Simulation summary

BaAlGeF (P4/nmm), neutral Cu_i defect, pure-element reservoirs, 32-atom supercell
functional: optB88-vdW
remark: doubtful: it includes the strain energy of another functional's geometry
E_f: 1.95 eV

MgCd2ZnSe4 (P-42m), neutral Se vacancy, 32-atom cell, from the pure elements
functional: r²SCAN
E_f: 3.17 eV

MgCd2S3 (Cm), neutral V_S defect (site 3 of 6), pure-element reservoirs, 36-atom supercell
functional: PET-OMat-S (machine-learned potential)
E_f: 2.80 eV

Sc2AuAl3 (R-3m), neutral Al_Sc defect, pure-element reservoirs, 24-atom supercell
functional: PBEsol
E_f: 1.62 eV

MgPbSSe (P2/m), neutral Pb_S defect, pure-element reservoirs, 32-atom supercell
functional: r²SCAN
E_f: 3.88 eV

ZrRhAs (P31m), neutral Rh vacancy, 27-atom cell, from the pure elements
functional: r²SCAN
E_f: 1.25 eV

KLaTi2O6 (C2/m), neutral O vacancy (4-fold site), 30-atom cell, from the pure elements
functional: LDA
remark: doubtful: it includes the strain energy of another functional's geometry
E_f: 6.37 eV

TiPt4Pd3Si8 (Pm), neutral V_Si defect (site 7 of 8), pure-element reservoirs, 32-atom supercell
functional: optPBE-vdW
remark: doubtful: it includes the strain energy of another functional's geometry
E_f: 0.78 eV

WRu2Ni (P4/mmm), neutral N interstitial, 32-atom cell, from the pure elements
functional: r2SCAN+rVV10
E_f: 0.79 eV

LaGaOSe2 (Pca21), neutral O vacancy, 40-atom cell, from the pure elements
functional: r2SCAN+D3(BJ)
E_f: 5.91 eV

Ba3Ru2O7 (I4/mmm), neutral V_Ru defect, pure-element reservoirs, 24-atom supercell
functional: PET-OMat-S (machine-learned potential)
E_f: 2.32 eV

TaMoS3Te (Imm2), neutral V_S defect (site 2 of 3), pure-element reservoirs, 24-atom supercell
functional: HSE06
remark: doubtful: it includes the strain energy of another functional's geometry
E_f: 3.36 eV